DFT results

Bi2H2ClI3 in P3m1 | r²SCAN+D3(BJ) (remark: without LO-TO splitting) | ω_max(Γ) 796 cm-1
KLiZnTe2 in No. 156 | DFT-r2SCAN (remark: without LO-TO splitting) | ω_max(Γ) 335 cm-1
TaHfW4Mo2 in No. 115 | DFT (LDA) (remark: doubtful: it includes the strain energy of another functional's geometry) | formation energy -0.06 eV/atom
Zr6ScGa2N3 in No. 12 | MACE-MPA-0 (machine-learned potential) | average volume per atom 16.8 A^3/atom
MgCd7SSe7 in No. 156, (0001) biaxial strain, ε = -1% | DFT-r2SCAN | total energy per atom referenced to zero strain 1.473 meV atom⁻¹ | mean in-plane normal stress in the tension-positive convention -0.849 GPa
Co2Ni2GeSi in No. 99, same cell size and shape as Pd2Ni2GeSi | DFT-PBEsol | net spin moment 0.24 μB/atom
WSi3C4 in No. 38 | HSE12s | bulk modulus K 234 GPa
MgCuP in No. 186 | PBE0 | theoretical E_gap 1.70 eV
YLiAu4 in No. 160 | PET-MAD-S 1.6 (machine-learned potential) | single-crystal elastic constant C44 24.68 GPa | VRH Poisson's ratio 0.361 | longitudinal sound velocity v_l (polycrystalline) 3.203 km s⁻¹ | polycrystalline shear wave velocity 1.494 km s⁻¹ | Debye temperature from elastic constants 189.9 K
ZrNbAlGa3 in No. 160 | DFT-PBEsol | bulk modulus K 137 GPa
MgSbO3 in No. 148, same cell size and shape as MgBiO3 | DFT-HSE06 | theoretical E_gap 2.50 eV
KNa2LaI6 in No. 146 | DFT-PBEsol | total (electronic + ionic) dielectric constant 7.0